1. hexagonal niobium disilicide (NbSi2) in P6222, hexagonal, substitutional Al on the Si site (Al(Si)), rich limits set by the pure elements or spontaneous vacancies, ignoring other compounds: optB86b-vdW on r²SCAN geometries (remark: not checked against measurements) solution energy (Nb-rich, Al from bulk Al) -0.59 eV, solution energy (Si-rich, Al from bulk Al) 0.21 eV
2. zinc-blende AlAs in F-43m, interstitial Mn: HSE distance from the Mn atom to its nearest neighbour, As (charge +2) 2.51 Å, distance from the Mn atom to its nearest neighbour, As (charge +1) 2.44 Å, distance from the Mn atom to its nearest neighbour, As (charge 0) 2.49 Å
3. crystalline InGaZnO4 (R3m) at a substitutional Sn doping level of 3.1×10²¹/cm³ (Zn-site fraction 25%), crystal with Ga and Zn in separate layers, periodic array of neutral dopants, at the undoped r2SCAN lattice, site symmetry m, no spin-orbit coupling: TASK on r²SCAN geometries (remark: not checked against measurements; the host is distorted throughout the cell; another form is close in energy, and other methods may prefer it) shift on doping of the lowest level into which the valence band edge splits -0.390 eV, spectral weight of the lowest level into which the valence band edge splits 31 %, shift on doping of the second-lowest level into which the valence band edge splits -0.208 eV, spectral weight of the second-lowest level into which the valence band edge splits 25 %
4. interstitial H near the interface of SiO2 on Si0.5Ge0.5(001) strained to Si, 0.6 Å into the amorphous SiO2 from interface 1, bonded to 2 Si at charge +1, bonded to 1 Si at charge -1: HSE (remark: one site in one model) net spin moment (charge state +1) 0.00 μB, length of the H atom's shortest bond, to Si (charge state +1) 1.599 Å, intrinsic atomic orbital (IAO) charge of the H atom (charge state +1) -0.13 e
5. amorphous In-Zn oxide (In:Zn = 2:1), O atom (neighbours In at 2.03 Å (which has 4 O), In at 2.05 Å (4 O), In at 2.17 Å (6 O); 2.59 Å from the defect) at an O vacancy (charge +2; the missing O was bonded to 4 In; nearest metals In at 2.4 Å, In at 2.5 Å, In at 2.5 Å, In at 2.7 Å and Zn at 3.5 Å), 1 eV broadening, energy scale calibrated to ZnO's measured peak: r²SCAN with a full core hole (remark: such values missed their lab check; a learned potential made the glass) onset of the O K-edge absorption (where the cross-section reaches 0.25 Mb) 530.96 eV, centroid of the O K-edge absorption (over 528 to 548 eV) 538.26 eV, peak energy of the O K-edge absorption (1st of 3 peaks) 535.4 eV, peak energy of the O K-edge absorption (2nd of 3 peaks) 539.7 eV, peak energy of the O K-edge absorption (3rd of 3 peaks) 546.3 eV
6. MFM capacitor at V = 0 (film: Pca21 HfO2 (001), both electrodes: TiN (111) with Ti termination), 8 cation planes thick, rock-salt TiN strained to fit the film, abrupt single-domain model, polarization counted from cubic fluorite: TASK on r²SCAN+rVV10 geometries (remark: the same calculation in r2SCAN+rVV10 missed its lab check; includes any change in the interface's bonding) change in the electron barrier on polarization switching (pointing away from the electrode minus toward it) -0.11 eV
7. amorphous indium gallium zinc oxide (In:Ga:Zn = 2:1:1 in atomic ratio) with interstitial chlorine, mean over sites, Fermi level at the conduction band minimum, against ½Cl2: HSE (remark: a learned potential made the glass; not checked against measurements) formation energy (charge -1) -0.83 eV
8. polar orthorhombic HfO2 (space group 29) with cation-site Y at 6.25% and compensating O vacancies on 1.56% of the O sublattice, (001) film at -3% biaxial strain, one quasi-random Hf30Y2O63 cell, uniform polarization reversal through the tetragonal structure: r²SCAN+rVV10 (remark: not checked against measurements) switching barrier 69.7 meV per formula unit, energy of the reversed state relative to the start, with the dopants left in place 22.6 meV per formula unit, spontaneous polarization (half the charge switched along c) 57.2 μC/cm²
9. a-In-Ga-O (cation ratio In:Ga = 1:2), Ga atom (neighbours O at 1.81, 1.84, 1.86 and 1.87 Å; nearest metal Ga at 2.93 Å; 7.22 Å from the defect) at an O vacancy holding one H (charge 0; as H on metal; the missing O was bonded to 4 Ga; nearest metals Ga at 1.7 Å, Ga at 2.0 Å, Ga at 2.1 Å, Ga at 2.1 Å and Ga at 3.3 Å): HSE06 on r²SCAN geometries (remark: not checked against measurements; a learned potential made the glass; this method's Ga and In couplings were 30 to 70% too small in two measured radicals; the isotropic part lacks core polarization; this form is never the stable one in HSE06) isotropic ⁶⁹Ga hyperfine coupling 46.7 MHz, principal ⁶⁹Ga hyperfine value (smallest in size) 44.1 MHz, principal ⁶⁹Ga hyperfine value (middle in size) 44.3 MHz, principal ⁶⁹Ga hyperfine value (largest in size) 51.8 MHz
10. monoclinic HfO2 in P21/c, Lu on Hf's site next to S on O's site, charge +1, on the O site with 3 Hf at 2.04 to 2.14 Å: r²SCAN (remark: such values missed their lab check) initial-state O 1s binding-energy shift from the perfect crystal (one atom 1.8 Å from the defect's centre) 2.24 eV, initial-state O 1s binding-energy shift from the perfect crystal (one atom 2.3 Å from the defect's centre, the lower in value of 2 sorts there) 0.12 eV, initial-state O 1s binding-energy shift from the perfect crystal (one atom 2.3 Å from the defect's centre, the higher in value of 2 sorts there) 0.21 eV, initial-state O 1s binding-energy shift from the perfect crystal (one atom 2.9 Å from the defect's centre) 0.20 eV, initial-state O 1s binding-energy shift from the perfect crystal (one atom 3.2 Å from the defect's centre, the 3rd highest in value of 3 sorts there) 0.01 eV, initial-state O 1s binding-energy shift from the perfect crystal (one atom 3.2 Å from the defect's centre, the 2nd highest in value of 3 sorts there) 0.18 eV
11. bare Si(111) 2×2 surface with Si adatoms, reaction SiCl4(g) → SiCl3* + Cl* (dissociative adsorption; SiCl3 goes to the Si rest atom and Cl to the Si adatom) at an adatom and the nearest rest atom (bare Si and bare Si), 1.54 nm² cell: HSE06-D3(BJ)//r²SCAN+rVV10 (remark: not checked against measurements) adsorption energy before reaction (negative if bound) -0.68 eV, reaction energy (from the separated reactants to the product) -2.73 eV
12. Mg_n cluster (n = 3) on a 4H-SiC(0001) slab with all top Si atoms singly H-terminated, lowest heaped or upright form: r²SCAN+rVV10 shortest Mg-Mg distance within the cluster 3.24 Å, shortest distance to a surface H atom 3.44 Å, net Bader charge on the cluster 0.09 e, net Hirshfeld spin moment on the cluster 0.0 μB, adhesion energy against the free cluster frozen in this shape (positive if bound) 0.23 eV
13. cubic trinickel silicide (Ni3Si) in Pm-3m, cubic, vacancy-mediated migration of Fe, on Ni's site, paired with a vacancy of Ni: r²SCAN Bader charge of Fe (at the transition state) 0.33 e, magnetic moment of Fe (at the transition state) 2.60 μB, relaxation volume (at the transition state) 0.9 Å³, shortest Fe-Ni distance (at the transition state) 2.29 Å, shortest Fe-Si distance (at the transition state) 2.50 Å
14. aqueous equilibrium [Cr(SO4)(H2O)5]⁺ + SO4²⁻ ⇌ [Cr(SO4)2(H2O)4]⁻ + H2O, ligand, in any protonation state: sulfate: r²SCAN-D4/SMD//B3LYP-D4 with 12 explicit outer waters (remark: the same calculation in ωB97M-V/SMD missed its lab check; the method's mean absolute error on like measurements is 2.9 log units; a structure keeps a stray imaginary mode) log10 of the binding constant at 25 °C 5.6
15. bixbyite yttrium oxide, defect pair of a missing O atom and substitutional Hf on the Y site (V(O)–Hf(Y)), in its lowest form at each charge: HSE (remark: not checked against measurements) transition level above valence band (0/-1) 5.36 eV, pressure coefficient of the transition level's height above the valence band (0/-1) 29 meV/GPa, pressure coefficient of the transition level's depth below the conduction band (0/-1) 0 meV/GPa
16. amorphous oxide with a metal composition of In:Ga:Zn = 1:3:6, O atom (bonded to 2 Ga and 1 Zn; 3.78 Å from the defect) at an O vacancy (charge +2; the missing O was bonded to 1 In and 3 Zn; nearest metals Zn at 2.0 Å, Zn at 2.0 Å, In at 2.4 Å, Zn at 2.5 Å and Zn at 2.9 Å): HSE06 on r²SCAN geometries (remark: such values missed their lab check; a learned potential made the glass) quadrupole coupling C_Q of ¹⁷O 4.98 MHz
17. SiHOC(CF3)(CHC(CF3)(O)) adsorbed on Ir(100): rev-vdW-DF2 (remark: this method missed its lab check) formation energy (against H2O(g), CH4(g), SiH4(g), HF(g) and H2(g)) 5.53 eV
18. cubic titanium nitride (TiN) in Fm-3m, cubic, free-standing (100) slab, 1.06 nm thick,, 5 atomic layers, with 5.6 O atoms/nm² adsorbed in an ordered layer on the top face, 300 K, current along [011]: RPBE on rescaled r²SCAN geometries (remark: not checked against measurements; partly reconstructed from the ideal cut) ballistic conductance per width 12.9 G₀/nm, ballistic conductance per cross-sectional area 0.933 ×10¹⁵ S/m², ratio to the bulk's ballistic conductance per area 0.759, ratio to the bulk's conductivity (at the same constant relaxation time) 0.643, ratio to the clean film's ballistic conductance (along the same crystal direction) 0.740
19. cassiterite (tin dioxide), substitutional N on the O site (N(O)), net spin 1 μB at charge 0 and 0 μB at charge -1: DD-r²SCAN mass-weighted displacement ΔQ between the charge states (0/-1) 2.40 amu^½ Å, largest displacement of an atom between the charge states (0/-1) 0.12 Å
20. step CH3CH(CH3)OH* → CH3CH(CH2)OH* + H* on DMPD-precovered Ru(0001) (1.3 DMPD/nm²), 1.59 nm² cell, dmpd: 2,4-dimethylpentadienyl: optB88-vdW//rev-vdW-DF2 (remark: the same calculation in rev-vdW-DF2 missed its lab check on clean surfaces' barriers; the clean surface's cell may differ in width) energy of the transition state less that on the clean surface, both relative to the gas 0.21 eV
21. rutile germanium dioxide, substitutional Mn on the Ge site (Mn(Ge)): r²SCAN with HSE06 band edges (remark: less sure for a partly filled d or f shell; the host's gap may be too narrow; this method missed its lab check) transition level above valence band (0/-1) 3.20 eV, transition level below conduction band (0/-1) 0.56 eV
22. β-Si3N4(0001) surface with 6.0 NH2 and 6.0 NH groups per nm², N atom (in BClH3N2; bonded to 2 H and N; donating an H bond to N) of the adsorbed product of the step N-BCl2* + N2H4 → N-BCl(NHNH2)* + HCl (earlier: BCl3 binds at N-H and loses Cl as HCl), coverage 0.67 per nm²: r²SCAN ΔSCF on r²SCAN+rVV10 geometries (remark: not checked against measurements; the product may have lower forms) core-level N 1s binding-energy shift (relative to N bonded to 2 H and N in gaseous N2H4) -2.45 eV, initial-state part of the N 1s shift (relative to N bonded to 2 H and N in gaseous N2H4) -0.79 eV, final-state (screening) part of the N 1s shift (relative to N bonded to 2 H and N in gaseous N2H4) -1.66 eV
23. Rh(111) (clean surface), ordered monolayer of the carboxylic acid C7H5F9O2 (R-COOH → RCOO* + ½ H2, R = 1H,1H,2H,2H-perfluorohexyl): r²SCAN+rVV10 on rev-vdW-DF2 geometries (remark: not checked against measurements; a small difference, which magnifies errors) reaction energy per added molecule (on going from 2.30 to 2.68 per nm², negative if favourable) -1.7 eV, reaction energy per added molecule (on going from 2.68 to 3.22 per nm², negative if favourable) -1.7 eV
24. Si4O5N2 on (001)-oriented Si, N atom (bonded to 3 Si at 1.74 to 1.82 Å; 3.5 Å from the defect's centre; 1.9 Å into the amorphous Si4O5N2 from the interface) at a Si dangling bond (backed by three Si, a centre of the Pb family) with P in place of the Si (charge 0; 0.9 Å into the Si from the interface) in a stack: r²SCAN ΔSCF on HSE06 geometries (remark: atoms' shifts narrowly missed their lab check; one small model of the interface) core-level N 1s binding-energy shift (relative to the same atom without the defect) 0.10 eV
25. amorphous oxide with a metal composition of In:Ga:Zn = 1:1:2, Zn atom (bonded to 3 O and 1 H; to 4 O without the defect; 1.87 Å from the defect) at an O vacancy holding one H (charge +1; as H on metal; the missing O was bonded to 1 Ga and 2 Zn; nearest metals Ga at 1.9 Å, Zn at 1.9 Å, Zn at 2.5 Å, Ga at 3.3 Å and Zn at 3.4 Å): r²SCAN (remark: such values missed their lab check; a learned potential made the glass; the sign means little, as η is near 1) quadrupole coupling C_Q of ⁶⁷Zn 27.5 MHz, field-gradient asymmetry η 0.95
26. hydroxylated α-Al2O3(0001), with 15.3 bridging OH per nm², gain peak (mostly the O-H stretch of OH bonded to two Al) in the infrared difference spectrum (after less before, reacting groups only, field normal to the surface, 20 cm-1 line width) of the step O-H* + (O)2HfCl2* → (O)3HfCl* + HCl (earlier: HfCl4 binds at O-H and loses Cl as HCl, then the grafted group loses Cl as HCl to another O-H), 1.4 nm² cell: r²SCAN+rVV10 (remark: such values missed their lab check in r2SCAN+rVV10; the product may have lower forms) harmonic wavenumber 3828 cm-1
27. SiO2 on the polar faces of GaN, Si atom (bonded to 3 O at 1.62 to 1.65 Å and 1 Ga at 2.48 Å; 1.7 Å from the defect's centre; 1.7 Å into the amorphous SiO2 from the interface at the Ga face (0001) of GaN) at an O vacancy (charge 0; 0.7 Å into the amorphous SiO2 from the interface at the Ga face (0001) of GaN) in a stack: r²SCAN ΔSCF on HSE06 geometries (remark: atoms' shifts narrowly missed their lab check; one small model of the interface; the frozen core made Si's shifts 12% too large in test molecules) core-level Si 2p binding-energy shift (relative to the same atom without the defect) -0.87 eV
28. bare MgO(100) surface, ordered monolayer of the carboxylic acid C9H18O2 (R-COOH → RCOO* + H*, R = octyl, H* on a surface anion): optB88-vdW on rev-vdW-DF2 geometries (remark: not checked against measurements; a small difference, which magnifies errors) reaction energy per added molecule (on going from 3.25 to 3.79 per nm², negative if favourable) -2.6 eV, reaction energy per added molecule (on going from 3.79 to 4.55 per nm², negative if favourable) -3.0 eV
29. a-In-Ga-O (cation ratio In:Ga = 2:1), O atom (of those within 4 Å) whose 1s level changes most at interstitial H (charge -1): r²SCAN (remark: such values missed their lab check; a learned potential made the glass; some sites aren't minima in HSE06; some sites include a lasting rearrangement of the glass; most sites probably have a lower form) size of the quadrupole coupling C_Q of ¹⁷O (mean over 32 sites) 3.93 MHz, size of the quadrupole coupling C_Q of ¹⁷O (lowest of 32 sites) 1.67 MHz, size of the quadrupole coupling C_Q of ¹⁷O (highest of 32 sites) 6.79 MHz, scatter (1σ) of the size of the quadrupole coupling C_Q of ¹⁷O (over 32 sites) 1.41 MHz, size of the quadrupole coupling C_Q of ¹⁷O (mean over the 10 sites where it's bonded to 2 In and 1 Ga) 4.69 MHz, size of the quadrupole coupling C_Q of ¹⁷O (mean over the 3 sites where it's bonded to 2 In and 2 Ga) 2.32 MHz
30. interstitial O near the interface of SiO2 on the polar faces of 4H-SiC (model 3), 0.7 Å into the amorphous SiO2 from interface 1, the Si face, (0001), of 4H-SiC against SiO2, bonded to 1 C + 1 Si at charge +2, bonded to 2 Si at charge -2: TASK (remark: one site in one model; one charge is only metastable; a charge may be bound only by the small cell; the same calculation in HSE06 missed its lab check) transition level above valence band of 4H-SiC (0/-1) 3.34 eV, transition level above valence band of 4H-SiC (-1/-2) 3.21 eV
31. unsupported (001) nanosheet comprising 8 cationic layers of t-Hf0.5Zr0.5O2 (P42/nmc), indexed on a 3.6 × 3.6 × 5.2 Å cell, Hf and Zr in alternate planes, with 2 H2O taken up on each face per 26 Å² cell: r²SCAN+rVV10 (remark: not checked against measurements; it may have no barrier to the lower form; sensitive to the arrangement of H; only metastable) spacing between cation layers 1 and 2 (counted from the face with the higher vacuum level) 2.554 Å, spacing between cation layers 2 and 3 (counted from the face with the higher vacuum level) 2.553 Å, spacing between cation layers 3 and 4 (counted from the face with the higher vacuum level) 2.572 Å, spacing between cation layers 4 and 5 (counted from the face with the higher vacuum level) 2.581 Å, spacing between cation layers 5 and 6 (counted from the face with the higher vacuum level) 2.586 Å, spacing between cation layers 6 and 7 (counted from the face with the higher vacuum level) 2.589 Å
32. polar o-phase of ZrO2 (Pca2₁), (011) film at +2% biaxial strain, uniform polarization reversal with oxygen crossing the cation planes, through Pbcm: r²SCAN (remark: the same calculation in r2SCAN+rVV10 missed its lab check; real films switch at far lower fields) intrinsic coercive field from the path's steepest slope (forward) 13.8 MV/cm, intrinsic coercive field from the path's steepest slope (backward) 13.8 MV/cm